Relaxed structures from a DFT study of the gas-phase oxidative addition Ir(acac) + SiH2Cl2 → Ir(SiH2Cl)(acac)Cl; acac: acetylacetonate

They can include metastable forms and fragments. Learned potentials proposed many of the starting structures.

A free molecule (5 C, 2 Cl, 9 H, 1 Ir, 2 O and 1 Si atoms, singlet), relaxed in ωB97X-D3(BJ):
20
pbc="F F F"
Ir 1.573 1.141 -0.213
C 0.135 -2.768 0.893
H -0.835 -3.264 0.766
H 0.922 -3.384 0.431
H 0.371 -2.687 1.965
C 0.164 -1.394 0.275
O 1.255 -0.761 0.439
C -0.959 -0.919 -0.43
H -1.825 -1.578 -0.485
C -1.044 0.295 -1.122
C -2.282 0.627 -1.914
H -2.708 1.568 -1.534
H -3.036 -0.168 -1.861
H -1.999 0.799 -2.963
O -0.146 1.21 -1.18
Cl 2.068 3.211 -1.086
Si 1.708 2.041 1.786
H 1.817 3.486 2.054
H 1.226 1.317 2.985
Cl 3.594 1.229 1.194
